{"formula": "In3GaSbBi3", "sg": "#25", "case": "+1% strain along [100], no Poisson relaxation", "xc": "vdW-DF-C09", "remark": "doubtful", "D(E) averaged from about 0.2 eV below to about 0.2 eV above E_F [states/eV per atom]": 0.325}
{"formula": "Nb2AlLiO6", "sg": "#25", "case": "under 6 GPa", "xc": "r2SCAN", "D(E) averaged from about 0.2 eV below to about 0.2 eV above E_F [states/eV per atom]": 0.321}